First-principles data

| Crystal | System | Functional | Remark | Barrier for 10 Å migration out of its deepest site [eV] |
|---|---|---|---|---|
| an extra Sb atom in hydrogenated amorphous silicon carbide (SiC:H) with 42% H | charge 0, mean over cells | DD-PBE0 on r2SCAN geometries | not checked against measurements; the glass is a bond-switching model; a lower path may be missing | 3.09 |